Within PBEsol, cubic LaAlO3 in Pm-3m is found to have a median optical transition energy of 8.644 eV.

Within HSE06, Na4K2I5Cl in C2/m is found to have an enthalpy of formation of -1.6 eV/atom.

Within r2SCAN, In5AsSb4 in R3m (+3% biaxial strain in the (0001) plane) is found to have a unit cell dimension a of 4.715 angstrom, a lattice constant c of 55.08 angstrom, a D_calc of 5.338 g/cm3, a mean NN distance of 2.802 angstrom, a shortest center-to-vertex distance in the Sb coordination polyhedron of 2.839 angstrom and a longest Sb–X distance (X = first-shell neighbor) of 2.870 angstrom.

SrIn2 in P6/mmm was studied in LDA, where its calculated band gap equals 0.0 eV.

KRbSe2O8F2 in P1 (-3% biaxial strain in the (010) plane, other dimensions held) was studied in r2SCAN, where its calculated lowest direct band-gap energy E_dir equals 3.521 eV.

Within PBEsol, CaIn3 in Pm-3m (on the lattice of CaPb3) is found to have an incompressibility of 21 GPa.

HgMg2S2Te in P3m1 (+0.5% uniaxial strain along [0001]) was studied in PBEsol, where its average volume per atom equals 27 Å³ per atom.

Within LDA, CdZrSi2O7 in C2 is found to have an orientationally averaged effective hole mass (harmonic average) of 2.671 m_e.

CsKH2Cl4 in I422 (on the lattice of CsKH2Br4) was studied in r2SCAN, where its calculated band gap equals 5.7 eV.

Ca2CdSbBi in Cmc21 was studied in revM06, where its calculated lowest direct band-gap energy E_dir equals 1.935 eV.

UPt2In in I4/mmm was studied in rev-vdW-DF2, where its calculated band gap equals 0.0 eV.

IrTi7 in P2/m was studied in r2SCAN, where its DOS within ~0.2 eV of E_F equals 1.429 states/eV per atom and its E − E(Fm-3m) equals -115.2 meV atom⁻¹.

Hg2Ge2PAs3 in C2 (-0.5% biaxial strain in the (001) plane) was studied in r2SCAN, where its average volume per atom equals 24 Å³ per atom.

Within r2SCAN, V4ZnAlC2 in P-6m2 (+2% uniaxial strain along [1-100]) is found to have an average transverse strain of -0.427 %.

SrSiVSbO8 in P3 was studied in LC-ωPBE, where its calculated band gap equals 10.2 eV.

Mn3Pb in P4mm was studied in MACE-MPA-0 (machine-learned potential) (remark: doubtful), where its C44 equals 54.99 GPa, its Hill-averaged Poisson ratio equals 0.240, its polycrystalline longitudinal elastic wave velocity v_l equals 3.529 km s⁻¹, its polycrystalline transverse sound velocity equals 2.064 km s⁻¹ and its Debye temperature from elastic constants equals 269.4 K.

Within HSE06, La3LuSc2O9 in P3m1 (-3% biaxial strain in the (0001) plane, other dimensions held) is found to have a mean NN distance of 2.221 angstrom, a shortest center-to-vertex distance in the Sc coordination polyhedron of 2.027 angstrom and a longest Sc–X distance (X = first-shell neighbor) of 2.435 angstrom.

Within rVV10, C18H4F4N4S4 in P-1 is found to have a calculated band gap of 1.1 eV.

Within PBEsol, U2Rh2Ga in P4/mbm is found to have a D_calc of 13.32 g/cm3, a mean NN distance of 2.681 angstrom, a unit cell dimension a of 7.190 angstrom, a lattice constant c of 3.625 angstrom and an average distance from the Rh site to its 9 nearest neighbors of 2.803 angstrom.

Within r2SCAN, Sc2TaNbO8 in Pnc2 (+1.2% biaxial strain in the (001) plane) is found to have an orientationally averaged effective hole mass (harmonic average) of 2.125 m_e, an E(ε) − E(0) of 3.461 meV atom⁻¹ and an avg. in-plane stress (+ = tension) of 4.260 GPa.

Within PBEsol, NiCo6Ag in P4/mmm (at 6 GPa) is found to have a DOS within ~0.2 eV of E_F of 1.137 states/eV per atom, an electron spin polarization in an energy window around E_F of -73.96 % and a largest local spin magnetic moment μ_spin of 1.691 Bohr magnetons.

Na2BaSrB2O6 in Cm (-2% biaxial strain in the (100) plane) was studied in r2SCAN, where its average volume per atom equals 13 Å³ per atom.

Within r2SCAN, Cs2UO2Cl4 (dicesium uranyl tetrachloride) in C2/m (+2.25% biaxial strain in the (001) plane, other dimensions held) is found to have an ε_s of 7.

Within r²SCAN+rVV10, MgGeO2 in Cm is found to have an average volume per atom of 13 Å³ per atom.

Within PBEsol, SiP2O7 in P63/m (+1% biaxial strain in the (0001) plane) is found to have a strain perpendicular to the (0001) plane of -0.276 %.

Within LDA, VCo in Pm-3m (+3% uniaxial strain along [111]) is found to have an average volume per atom of 11 Å³ per atom.

CuS2O7 in P-1 (on the lattice of CdS2O7) was studied in PBEsol (remark: doubtful), where its net magnetic moment μ equals 0.1 μB/atom.

Zr4S2Se5Te in P3m1 (-1.5% biaxial strain in the (0001) plane) was studied in rev-vdW-DF2, where its DOS within ~0.4 eV of E_F equals 0.220 states/eV per atom, its E(ε) − E(0) equals 4.787 meV atom⁻¹ and its avg. in-plane stress (+ = tension) equals -2.034 GPa.

Within PBEsol+DMFT, Fe5Ga in P-3m1 is found to have a long-time d-shell moment in the paramagnet (maximum over sites) of 2.289 Bohr magnetons and a largest instantaneous d-electron local moment of 2.594 Bohr magnetons.

Within PBEsol, Ag4InBi in F-43m is found to have an average volume per atom of 20 Å³ per atom.

Within LDA, Ta5NbMo6 in Immm (-1.5% biaxial strain in the (100) plane) is found to have a DOS within ~0.4 eV of E_F of 0.702 states/eV per atom.

Na2Ba2UO2S4 in P-1 (+2.4% uniaxial strain along [001]) was studied in DD-r²SCANH, where its calculated band gap equals 3.3 eV.